{"compound": "In2Al3P5", "space_group": "R3m", "method": "DFT-r2SCAN", "remark": "without LO-TO splitting", "top optical phonon [cm-1]": 469}
{"compound": "Cs2MgCdAsP", "space_group": "I2_12_12_1", "method": "DFT-PBEsol", "remark": "doubtful", "hole mass (harmonic mean over directions) [m_e]": 0.533}
{"compound": "MnFe2", "space_group": "Cmcm", "system": "+2.4% biaxial strain in (100), no Poisson relaxation", "method": "DFT-r2SCAN", "mean distance to the nearest neighbour [Å]": 2.439, "shortest distance from Mn to its first shell of neighbours [Å]": 2.438, "longest distance from Mn to its first shell of neighbours [Å]": 2.505}
{"compound": "RbTlO2", "space_group": "R3m", "method": "SOGGA", "remark": "doubtful", "mean electronic relative permittivity": 5.086, "long-wavelength refractive index (mean over directions)": 2.255}
{"compound": "LuTlTe2", "space_group": "R-3m", "method": "DFT-PBEsol", "volume [Å³/atom]": 32}
{"compound": "CsNaCdS2", "space_group": "I-4m2", "method": "SCAN+rVV10", "mean electron mass [m_e]": 0.27}
{"compound": "Hg3Zn2Se2Te3", "space_group": "Imm2", "method": "DFT-r2SCAN", "volume [Å³/atom]": 30}
{"compound": "CuPt", "space_group": "Pmma", "method": "PBEsol+SOC", "density of states within about 0.4 eV of the Fermi level [states/eV per atom]": 0.971}
{"compound": "HfNiSi2", "space_group": "Pmn21", "method": "DFT-HSE06", "density of states within about 0.2 eV of the Fermi level [states/eV per atom]": 0.199}
{"compound": "ordered Ga2Te0.5Se2.5", "space_group": "P1", "method": "DFT-HSE06", "volume [Å³/atom]": 26}
{"compound": "RhLiCu4", "space_group": "F-43m", "method": "LAK", "energy of formation [eV/atom]": 0.0}
{"compound": "Cd2Gd2NiPtGe4", "space_group": "C222", "method": "SevenNet-l3i5 (machine-learned potential)", "energy of formation [eV/atom]": -0.5}